First-principles data

Cu₃Ag₃Sn₂ [P4mm] by LAK -> density of states within about 0.2 eV of the Fermi level 0.277 states/eV per atom
GeSn5N8 [F-43m], +1.5% uniaxial strain along [001] by SCAN (remark: doubtful) -> hole mass (harmonic mean over directions) 0.763 m_e
Sc₄GaN₅ [R3̄m] by DFT-PBEsol -> computed smallest direct gap 1.274 eV
Nb2S3Se [P3m1] by PBE+D3(BJ) -> density of states within about 0.2 eV of the Fermi level 0.884 states/eV per atom
Ce2ZrS6 [P-3m1] by DFT (LDA) (remark: without LO-TO splitting) -> top optical phonon 300 cm⁻¹
Co₂AgCu [R3m], under biaxial strain of +1% in the (0001) plane by DFT-PBEsol -> net moment 0.8 μB per atom
zirconia [C2/m] by DFT-PBEsol (remark: without LO-TO splitting) -> top optical phonon 809 cm⁻¹ [observed: ZrO2 (monoclinic, P21/c): highest zone-centre phonon 757 cm⁻¹ (highest Raman-active mode, Raman spectroscopy)]
AsSbSTe2 [R3m] by SevenNet-0+D3(BJ) (machine-learned potential) -> elastic constant C44 5.93 GPa, Poisson's ratio (Hill average) 0.424, longitudinal speed of sound in a polycrystal 2.813 km/s, transverse speed of sound in a polycrystal 1.020 km/s, elastic Debye temperature 115.2 K